Calculated properties

According to PBE0-D3(BJ)//ωB97X-D3(BJ), the gas-phase reaction Ta(CH3)3Cl2 + HBr → Ta(CH3)2BrCl2 + CH4 (remark: the same calculation in ωB97M-V missed its lab check on transition metals' reaction enthalpies) has a molar reaction enthalpy Δ_rH at T = 298 K of -154.1 kJ mol⁻¹.
According to r2SCAN+rVV10, the reaction O-H* + Co(EtCp)2 → O-Co(EtCp)* + EtCpH (first ligand exchange) on α-cristobalite SiO2(101) with 4.9 single silanols per nm² (1.63 nm² cell) (remark: not checked against measurements; its electronic state is in doubt) has a ΔE_rxn from the separated reactants to the separated products of 0.71 eV, a reaction energy ΔE, separated reactants → separated products, at the most favorable site found of 0.38 eV and a ΔE_des of the gaseous product of 0.94 eV.
At the RPBE on r2SCAN+rVV10 geometries level, a wurtzite-type Zn0.67Mg0.33O(0001) capacitor with Al-terminated IrAl(001) electrodes at zero bias (8 cation layers, ordered alloy with the minority cation in zigzag chains, CsCl-structure IrAl electrodes strained to the film's in-plane lattice, single domain) (remark: the same calculation in r2SCAN+rVV10 missed its lab check; the electrode is strained by up to 6.2%; an interface reacted; a band edge is near the Fermi level in r2SCAN+rVV10, so carriers may spill into the film; includes any change in the interface's bonding) shows a ΔΦ_B for electrons (P away from electrode − P toward electrode) of -0.58 eV.
At the DD-r2SCAN level, the vacancy-Ge pair (Vac_Si–Ge_Si) in 4H-silicon carbide (hh configuration (hexagonal Si site + hexagonal Si site), total magnetic moment 2 μB for q = 0 and 3 μB for q = -1, metastable configuration for q = 0) (remark: the same atoms are lower as another defect; may be a broken-symmetry spin state; the pair isn't bound at some charges) shows an ε(-/0) − E_v of 1.47 eV and an E_c − ε(-/0) of 2.04 eV.
According to r2SCAN on r2SCAN+rVV10 geometries, a surface Ti atom (bonded to 5 O, and to O of the adsorbate; 2.5 Å below the adsorbate-free surface's top heavy atom) beside intact adsorbed EtOH on chlorinated rutile TiO2(110), with 2.6 terminal Cl and 2.6 bridging Cl per nm² (coverage 0.87 per nm²) has an initial-state Bader charge of Ti (no core hole) of 2.34 e.
At the rev-vdW-DF2 level, Rh(acac)(CO)2 adsorbed on Rh(111) precovered with 11.4 Al per nm² (1.57 nm² cell, acac: acetylacetonate) (remark: the surface itself rearranges; a bond is so stretched that an adsorbate may be little more than its pieces; it may split as it lands; the layer has a lower arrangement that the search missed; the search may have missed a lower arrangement of the layer) shows a shortest Rh–Al bond length between adsorbate and surface of 2.46 Å, a shortest C–Al bond length between adsorbate and surface of 2.13 Å, a shortest O–Al bond length between adsorbate and surface of 1.77 Å, a longest C–C bond in the adsorbed species of 1.53 Å, a longest intra-adsorbate C-O bond length of 1.48 Å and a longest intra-adsorbate Rh-C bond length of 1.92 Å.
According to r2SCAN with HSE06 band edges, Ca replacing Ti (Ca_Ti) in tetragonal perovskite lead titanate (optimal growth conditions for doping, Ca at -5.89 eV and Ti at -8.05 eV on a chemical-potential scale where the pure elements are 0) (remark: not converged with the cell's size; not checked against measurements) has a formation energy E_f of the defect with charge 0 for a Fermi level at the top of the valence band of 2.82 eV, a formation energy E_f of the defect with charge -2 for a Fermi level at the top of the valence band of 3.43 eV and a formation energy (E_F = E_g/2) of 0.38 eV.
According to PW6B95-D3(BJ)//ωB97X-D3(BJ), vapor-phase SiHCl insertion into a bond of Ta(CH3)3Cl2 producing Ta(SiHClCH3)(CH3)2Cl2 (remark: the same calculation in ωB97M-V missed its lab check on transition metals' reaction enthalpies) has a molar reaction enthalpy Δ_rH at T = 298 K of -212.3 kJ mol⁻¹.
At the PBEsol on HSE06 geometries level, Ti replacing Hf (Ti_Hf) in hafnon (hafnium silicate) (charge +1, spin 1/2, about C1 symmetry, nucleus: O with 1 Si at 1.65 Å and 2 Hf at 2.17 to 2.26 Å, 2.41 Å from the atom with the most spin) shows a ¹⁷O isotropic hyperfine coupling constant of -20.5 MHz, a ¹⁷O anisotropic HFCC A_aniso (A∥ = A_iso + 2A_aniso) of -33.0 MHz, a ¹⁷O quadrupole coupling constant of 2.55 MHz and a net unpaired spin inside the atomic Voronoi polyhedron of 0.209 electrons.
According to r2SCAN with HSE06 band edges, Ti at an interstitial site (Ti_i) in zircon-type ZrSiO4 (growth conditions chosen to minimise the dopant's formation energy, Ti chemical potential -1.25 eV referenced to the element) (remark: a lower state may be missing; not checked against measurements) has a formation energy E_f of the defect with charge +2 for a Fermi level at the top of the valence band of -4.29 eV, a formation energy E_f of the defect with charge +1 for a Fermi level at the top of the valence band of 0.16 eV, a formation energy E_f of the defect with charge 0 for a Fermi level at the top of the valence band of 5.51 eV, a formation energy E_f of the defect with charge -1 for a Fermi level at the top of the valence band of 11.42 eV and a formation energy E_f of the defect with charge -2 for a Fermi level at the top of the valence band of 17.54 eV.
According to r2SCAN+rVV10, the reaction Si-OH + H2S → Si-SH + H2O of one molecule with one Si-OH bond in amorphous Si36O75H6 cell representing SiO2 with one OH per six silicon atoms (at one 1.61 Å bond picked for a low transition state, with the attacked Si bonded to 4 O, and the leaving O to 1 H and 1 Si at an angle of 125° to the bond, before the molecule comes) (remark: the glass is a bond-switching model) has a Bader charge on the attacked Si atom of 3.27 e and a Bader charge of the leaving oxygen of -1.47 e.
At the level of a mean-field microkinetic model on r2SCAN+rVV10//rev-vdW-DF2 (worse than guessing on published processes), thermal atomic layer deposition of NiSi on the Ni/Si-terminated NiSi(111) surface using alternating bis(ethylcyclopentadienyl)nickel and SiH3N(CH3)2 pulses, nickel precursor first (doses: 10 Pa for 2 s then 100 Pa for 10 s, with 5 s purges) (remark: this model missed its lab check; growth from the precursor alone may be false; the model has no sink for the precursor's carbon, so any that stays limits growth; no growth of NiSi, with solid SiC favoured; that may be false, as this functional puts deposition too far uphill) shows a net GPC (Ni, 200 °C) of 0.00 atoms/nm², a net GPC (Si, 200 °C) of 0.0052 atoms/nm², a net GPC (Ni, 300 °C) of 0.00 atoms/nm², a net GPC (Si, 300 °C) of 0.00 atoms/nm², a net GPC (Ni, 400 °C) of 0.00 atoms/nm² and a net GPC (Si, 400 °C) of 0.00 atoms/nm².
According to DFT-r2SCAN, the Ti-C pair (Ti_Zr–C_O) in m-zirconia (q = -2, 4-fold coordinated O site, host O–Zr bond lengths 2.15–2.27 Å) has a Bader atomic charge at a single O site (distance to defect centre: 3.5 Å) of -1.36 e.
At the DFT-HSE06 level, Ni at an interstitial site (Ni_i) in α-alumina (space group R-3c) (charge +1, spin 1/2, about Ci symmetry, nucleus: Al with 6 O at 1.83 to 2.03 Å, 2.81 Å from the atom with the most spin, mean of 2 alike) shows a ²⁷Al quadrupolar coupling constant of 2.01 MHz, an asymmetry parameter η of 0.75 and a net unpaired spin inside the atomic Voronoi polyhedron of -0.001 electrons.
According to binary-encounter-Bethe (BEB) theory on Hartree-Fock orbitals with an ωB97M-V threshold, gaseous GaCl(OH2) (name: aquachlorogallium) (remark: this method missed its lab check) has a maximum total electron ionization cross section σ_max of 8.77 Å².
According to rev-vdW-DF2, Ru(chd)(CO)2 adsorbed on Al/Ru-terminated RuAl(110) (chd: 1,3-cyclohexadiene) has a net charge of the adsorbed species by Bader analysis of -0.80 e, an adsorption-induced work function change at a coverage of one adsorbate per 1.77 nm² of -0.25 eV and an ω_max of the adsorbate (harmonic) of 3107 cm-1.
At the RPBE + harmonic transition-state theory on rescaled r2SCAN geometries and vibrations level, He interstitial migration in iridium oxide (space group P4_2/mnm) (∥ [001], fastest axis) (remark: not checked against measurements; rough, as the barrier is comparable to kT) shows a log10 diffusivity (m²/s, T = 100 °C) of -7.5, a log10 diffusivity (m²/s, T = 400 °C) of -7.2, a log10 diffusivity (m²/s, T = 800 °C) of -7.1, an Arrhenius activation energy E_a of diffusion at 400 °C of 0.05 eV and a base-10 logarithm of the Arrhenius prefactor for diffusion in m²/s at 400 °C of -6.9.
According to r2SCAN + transition-state theory with a kT/h prefactor, a near-interface Ge dangling bond with three Ge back-bonds at SiO2/Ge(001) (1.1 Å into the Ge from interface 2, total charge +1, reaction: Ge-H → bare Ge + H in a nearby bond) (remark: one path at one site in one model; the products have a lower arrangement; a carrier stays in the bands, so the reacting atoms have another charge; not checked against measurements) has a zero-point-corrected log10 of the reverse reaction rate in s⁻¹ at 125 °C of 6.5 and a zero-point-corrected log10 of the reverse reaction rate in s⁻¹ at 400 °C of 9.4.
According to r2SCAN+rVV10//rev-vdW-DF2, the reaction CCHCHCO* → CCHCHC* + O* on Pt(111) (remark: the same calculation in rev-vdW-DF2 missed its lab check) has an activation energy (E_a) relative to the adsorbed reactant state of 2.45 eV.
According to BEEF-vdW on rev-vdW-DF2 geometries, an ordered monolayer of the amine C4H11N (R-NH2 → RNH2*, R = butyl) on bare hexagonal La2O3(0001) (3.74 molecules per nm², 2 per cell) (remark: this kind of calculation missed its lab check; such changes were mostly too negative) has a work function shift relative to the uncoated surface, from the vacuum potential step in the absence of band bending of -1.20 eV.
At the optB86b-vdW on r2SCAN geometries level, vacancy-mediated Bi diffusion in molybdenum monocarbide (space group P-6m2) (on the Mo sublattice, in a pair with one Mo vacancy) (remark: the same calculation in r2SCAN missed its lab check) shows a Q at fixed vacancy concentration of 2.26 eV.
At the rev-vdW-DF2 level, SiHI2 adsorbed on Si-terminated Mo3Si(110) precovered with 4.4 Cl per nm² (slab cell with a surface area of 1.35 nm²) (remark: the layer rearranges into a higher form than its reference, and a lower one may exist) shows a shortest I–Mo bond length between adsorbate and surface of 2.92 Å, a shortest Si–Mo bond length between adsorbate and surface of 2.47 Å, a longest intra-adsorbate I-Si bond length of 2.67 Å and a Si–H bond length in the adsorbate of 1.50 Å.
According to DFT-r2SCAN, an O atom (bonded to 2 In and 1 Ga; 2.42 Å from the defect) at interstitial H (charge -1; as a hydroxyl; nearest metals In at 2.6 Å, In at 2.6 Å, In at 2.8 Å, In at 2.9 Å and In at 3.3 Å) in amorphous In-Ga-O with In:Ga = 2:1 (remark: such values missed their lab check; a learned potential made the glass; metals trap two of the electrons, and in HSE06 such forms are almost never as stable as charge +1) has a ¹⁷O quadrupolar coupling constant C_Q of 4.40 MHz and an electric field gradient asymmetry parameter of 0.44.
At the r2SCAN+rVV10 level, O3* on bixbyite In2O3(111) fluorinated to 10.1 F per nm² (adsorbed as the whole molecule, 0.56 per square nanometre) (remark: one of several forms of this termination) shows a deformation energy of the substrate of 0.14 eV, a molecular deformation energy on adsorption of 0.04 eV, an interaction term of the adsorption energy, with adsorbate and surface in their deformed geometries of -0.90 eV, a dispersion component of the adsorption energy from the nonlocal correlation functional of -0.21 eV, an adsorption ΔZPE of 0.05 eV and an ω_max of the adsorbate (harmonic) of 1260 cm-1.